DFT results

crystal	space group	case	functional	remark	Cauchy shear stress τ under 24.5% shear deformation [GPa]	Cauchy shear stress τ under 26.2% shear deformation [GPa]	Cauchy shear stress τ under 28% shear deformation [GPa]
cubic Si (silicon)	Fd-3m	under (111)[-1-12] shear, all other stress components relaxed	DFT-r2SCAN	past the first instability in r2SCAN	13.9	13.8	13.0